Computed values

Crystal & Space group & System & Functional & Smallest direct quasiparticle gap from G0W0 on top of HSE06, including SOC [eV] & Minimum direct gap minus fundamental gap (G0W0 on HSE06, with spin-orbit coupling) [eV] \\
\hline
orthorhombic MgZnO2 & #26 & start: HSE06 & G0W0@HSE06 (with r²SCAN's spin-orbit coupling added) & 5.17 & 0.00 \\
cubic Sc3Ga5O12 & #230 & start: HSE06 & G0W0@HSE06 (with r²SCAN's spin-orbit coupling added) & 6.54 & 0.00 \\
orthorhombic Cd3ZnO4 & #31 & start: HSE06 & G0W0@HSE06 (with r²SCAN's spin-orbit coupling added) & 1.86 & 0.00 \\